When KLa$_2$NbO$_6$ [C2/m, #12] is calculated with HSE06, the computed least direct gap is 5.27 eV.